Simulation summary

Sc$_3$P$_2$Bi (space group P6$_3$/mmc) | OFR2 | mean density of states in a window of roughly ±0.4 eV centred on E$_F$: 0.377 states/eV per atom
ordered W$_{0.75}$Mo$_{0.25}$N (space group Pmn2$_1$) | GGA-PBEsol | heat of formation: -0.35 eV/atom
Ti$_3$W$_2$Zn, (110) film, about 9 Å thick, with Hf for the outermost Ti | GGA-PBEsol | mean density of states in a window of roughly ±0.2 eV centred on E$_F$: 1.035 states/eV per atom
Pt2Cu5Ge (space group Pbam) | r2SCAN+rVV10+SOC (remark: doubtful: it includes the strain energy of another functional's geometry) | heat of formation: -0.17 eV/atom
MgPd$_4$Sn$_2$ (0001) surface (space group R-3m), 7.2 Å film | HSE06 hybrid DFT | work function φ: 4.34 eV
La$_6$RuSn$_2$ (space group P-62m) | GGA-PBEsol | heat of formation: -0.51 eV/atom
2H-WS2 (space group P63/mmc), Sn substituting for W, 1 in 8 | MACE-MPA-0 (machine-learned potential) (remark: doubtful: it includes the strain energy of another functional's geometry) | substitution energy E$_{sub}$: 4.38 eV
LaMn$_6$Sn$_4$Ge$_2$ (10-11) surface (space group P6/mmm), 12.2 Å film | r2SCAN meta-GGA | mean density of states in a window of roughly ±0.2 eV centred on E$_F$: 0.583 states/eV per atom | spin polarisation in the vicinity of the Fermi level: -26.07 % | maximum site-projected spin moment: 4.236 μ_B
Ta$_4$MoSi$_3$C$_8$ (space group P3m1), neutral missing carbon atom (site 1 of 8), 48-atom cell | r2SCAN meta-GGA | mean radial displacement of the defect's first coordination shell (positive outward): -0.162 Å | maximum atomic displacement in the host lattice: 0.528 Å
PtAgO$_2$ (001) surface (space group P2/m), 14.0 Å film | r2SCAN meta-GGA | calculated energy band gap: 0.00 eV
Ca$_4$In$_2$O (001) surface (space group I4$_1$/amd), 13.7 Å film | vdW-DF-cx | work function φ: 2.58 eV
NbFeIrAl (space group F-43m), neutral missing iridium atom, 32-atom cell | SCAN+rVV10 | mean density of states in a window of roughly ±0.4 eV centred on E$_F$: 0.401 states/eV per atom | spin polarisation in the vicinity of the Fermi level: 62.46 % | total spin moment m$_s$ of the cell: 4.974 μ_B | maximum site-projected spin moment: 1.360 μ_B